Calculated properties

AuInSb in P4/nmm
functional: GGA-PBEsol
elastic constant C44: 9.21 GPa
Poisson's ratio (Hill average): 0.430
longitudinal speed of sound in a polycrystal: 3.110 km/s
transverse speed of sound in a polycrystal: 1.092 km/s
elastic Debye temperature: 127.2 K

AlBAs2 in P-4m2
functional: GGA-PBEsol
lattice constant a: 3.642 Å
lattice constant c: 5.415 Å
density: 4.339 g/cm³
mean distance to the nearest neighbour: 2.212 Å
shortest distance from Al to its first shell of neighbours: 2.402 Å
longest distance from Al to its first shell of neighbours: 2.402 Å

tetragonal PdO in P42/mmc, at 10 GPa
functional: GGA-PBEsol
elastic constant C44: 20.17 GPa
Poisson's ratio (Hill average): 0.436
longitudinal speed of sound in a polycrystal: 5.571 km/s
transverse speed of sound in a polycrystal: 1.880 km/s
elastic Debye temperature: 280.6 K

fluorite-type PtGa₂, lattice fixed to that of AuGa₂
functional: revPBE
bulk modulus: 55 GPa